Simulation summary

Crystal	Case	Method	Remark	log10 of the uptake rate on oxidised W over that on SiO₂ at 150 °C	log10 of the uptake rate on oxidised W over that on SiO₂ at 250 °C	log10 of the uptake rate on oxidised W over that on SiO₂ at 350 °C
amorphous WO3 with 4.1 OH per nm² (a model of tungsten's native oxide) versus amorphous SiO2 with 4.1 OH per nm²	initial uptake of tetrakis(dimethylamido)molybdenum with no inhibitor, precursor at 10 Pa	transition-state theory on r2SCAN+rVV10 (no better than guessing on published processes)	this method missed its lab check on sticking probabilities; first steps on ideal surfaces, not a film's selectivity; one patch of a glass that a learned potential made; the slab has a lower form; this approach missed its lab check on selectivity; uptake on SiO2 may be too high	0.0	0.0	0.0